First-principles data

At the harmonic transition-state theory on RPBE//rev-vdW-DF2 level, the reaction Pt(PF3)* → Pt* + PF3* on Pt(111) shows a log10 of the forward rate constant in s⁻¹ (200 °C) of 3.4, a log10 of the forward rate constant in s⁻¹ (300 °C) of 5.0, a log10 of the forward rate constant in s⁻¹ (400 °C) of 6.1 and a log10 of the backward rate constant in s⁻¹ (300 °C, per site at unit coverages) of 9.7.

According to harmonic transition-state theory on r2SCAN+rVV10//rev-vdW-DF2, the decomposition of SiH$_2$I$_2$* to SiHI$_2$* + H* over silicon-terminated NbSi$_2$(10$\bar{1}$2) with preadsorbed fluorine (16.3 atoms/nm²) (1.53 nm² cell) (remark: the same calculation in rev-vdW-DF2 missed its lab check on clean surfaces' barriers; the surface itself rearranges; it may split as it lands; the layer has a lower arrangement that the search missed; the layer rearranges into a higher form than its reference, and a lower one may exist; may include a further rebuilding of the surface; only an estimate, as no saddle converged) has a log10 of the forward rate constant in s⁻¹ (200 °C) of -10.8, a log10 of the forward rate constant in s⁻¹ (300 °C) of -6.6 and a log10 of the forward rate constant in s⁻¹ (400 °C) of -3.7.

At the harmonic transition-state theory on r2SCAN+rVV10//rev-vdW-DF2 level, the HfSi(210) surface step from H$_2$O* + Cl* to HCl* + OH* (reaction on the Si-terminated slab, bulk cell b < c < a) (remark: the same calculation in rev-vdW-DF2 missed its lab check on barriers; freeing the products takes more than this barrier; no saddle was found on the path; a reactant or product has no intact minimum) shows a log10 of the forward rate constant in s⁻¹ (200 °C, per site at unit coverages) of 1.5, a log10 of the forward rate constant in s⁻¹ (300 °C, per site at unit coverages) of 3.7 and a log10 of the forward rate constant in s⁻¹ (400 °C, per site at unit coverages) of 5.4.

At the harmonic transition-state theory on RPBE//rev-vdW-DF2 level, the reaction Ir(C2H4)2(acac)* → Ir(C2H4)2* + acac* on Ir(111) precovered with 7.4 O per nm² (1.61 nm² cell, acac: acetylacetonate) (remark: may be too fast, as any rise to the separated fragments isn't counted; the reactant is unbound in this method, so this means little) shows a log10 of the forward rate constant in s⁻¹ (200 °C) of 9.1, a log10 of the forward rate constant in s⁻¹ (300 °C) of 10.3 and a log10 of the forward rate constant in s⁻¹ (400 °C) of 11.1.

At the harmonic transition-state theory on RPBE//rev-vdW-DF2 level, the reaction TaH(NH2)Cp2* + H* → Ta(NH2)Cp2* + H2* on N-terminated ε-TaN(10-11) (remark: an adsorbate's ring lies on the surface, and has nearly left its metal; the path's real top is probably higher; only an estimate, as no saddle converged; a reactant or product has no intact minimum) shows a log10 of the forward rate constant in s⁻¹ (200 °C, per site at unit coverages) of 3.0, a log10 of the forward rate constant in s⁻¹ (300 °C, per site at unit coverages) of 4.9 and a log10 of the forward rate constant in s⁻¹ (400 °C, per site at unit coverages) of 6.3.

According to harmonic transition-state theory on r2SCAN+rVV10//rev-vdW-DF2, SiH$_3$Cl(ads) → SiH$_2$Cl(ads) + H(ads) over EtCp-precovered (1.9 per nm²) Co/Si-terminated CoSi(100) (1.56 nm² cell) (remark: the same calculation in rev-vdW-DF2 missed its lab check on clean surfaces' barriers; it may split as it lands; the slab's lower magnetic state isn't used) has a log10 of the forward rate constant in s⁻¹ (200 °C) of 8.5, a log10 of the forward rate constant in s⁻¹ (300 °C) of 9.4 and a log10 of the forward rate constant in s⁻¹ (400 °C) of 10.1.

At the harmonic transition-state theory on rev-vdW-DF2 level, the reaction MoOF4* → MoF4* + O* on Mo(110) precovered with 7.1 CH3 per nm² (1.12 nm² cell) (remark: this method missed its lab check on clean surfaces' barriers; the layer rearranges into a higher form than its reference, and a lower one may exist; may be too fast, as any rise to the separated fragments isn't counted) shows a log10 of the forward rate constant in s⁻¹ (200 °C) of 9.0, a log10 of the forward rate constant in s⁻¹ (300 °C) of 9.6 and a log10 of the forward rate constant in s⁻¹ (400 °C) of 10.0.

According to harmonic transition-state theory on r2SCAN+rVV10//rev-vdW-DF2, the cyclo[CH$_2$CH$_2$CH$_2$CHCH]* → cyclo[CH$_2$CH$_2$CHCHCH]* + H* step on ZrSi$_2$(021) (Si termination, axes c < a < b) (remark: the same calculation in rev-vdW-DF2 missed its lab check on barriers) has a log10 of the forward rate constant in s⁻¹ (200 °C) of 1.7, a log10 of the forward rate constant in s⁻¹ (300 °C) of 3.8, a log10 of the forward rate constant in s⁻¹ (400 °C) of 5.2, a log10 of the backward rate constant in s⁻¹ (300 °C, per site at unit coverages) of 2.9 and a log10 of the reaction probability per collision from the gas (300 °C) of -1.5.

At the harmonic transition-state theory on RPBE//rev-vdW-DF2 level, the reaction Ti(CH3)2(Cp)* → Ti(CH3)(Cp)* + CH3* on Si-terminated TiSi(210) (axes b < c < a) shows a log10 of the forward rate constant in s⁻¹ (200 °C) of 6.7, a log10 of the forward rate constant in s⁻¹ (300 °C) of 7.8, a log10 of the forward rate constant in s⁻¹ (400 °C) of 8.6 and a log10 of the backward rate constant in s⁻¹ (300 °C, per site at unit coverages) of 5.5.

According to harmonic transition-state theory on optB88-vdW//rev-vdW-DF2, the loss of one Cl atom from adsorbed AlCl₃ to the Rh(100) surface, leaving AlCl₂* and Cl* (remark: the same calculation in rev-vdW-DF2 missed its lab check on barriers; it probably has a faster way to split) has a log10 of the forward rate constant in s⁻¹ (200 °C) of 11.8, a log10 of the forward rate constant in s⁻¹ (300 °C) of 11.9, a log10 of the forward rate constant in s⁻¹ (400 °C) of 12.1, a log10 of the backward rate constant in s⁻¹ (300 °C, per site at unit coverages) of 8.4 and a log10 of the reaction probability per collision from the gas (300 °C) of 0.0.

At the harmonic transition-state theory on r2SCAN+rVV10//rev-vdW-DF2 level, the reaction Zr(C2H5)Cp2Cl* → ZrCp2Cl* + C2H5* on Al-terminated D023-ZrAl3(110) (remark: the same calculation in rev-vdW-DF2 missed its lab check on barriers) shows a log10 of the forward rate constant in s⁻¹ (200 °C) of 8.7, a log10 of the forward rate constant in s⁻¹ (300 °C) of 9.3, a log10 of the forward rate constant in s⁻¹ (400 °C) of 9.7 and a log10 of the backward rate constant in s⁻¹ (300 °C, per site at unit coverages) of 3.2.

According to harmonic transition-state theory on RPBE//rev-vdW-DF2, the reaction Al(N(CH3)2)3* → Al(N(CH3)2)2* + N(CH3)2* on Al-terminated RuAl(100) precovered with 1.9 (EtCp) per nm² (1.61 nm² cell) (remark: the layer rearranges into a higher form than its reference, and a lower one may exist; the layer has a lower arrangement that the search missed; the search may have missed a lower arrangement of the layer; may be too fast, as any rise to the separated fragments isn't counted; the reactant is unbound in this method, so this means little) has a log10 of the forward rate constant in s⁻¹ (200 °C) of 6.3, a log10 of the forward rate constant in s⁻¹ (300 °C) of 7.6 and a log10 of the forward rate constant in s⁻¹ (400 °C) of 8.4.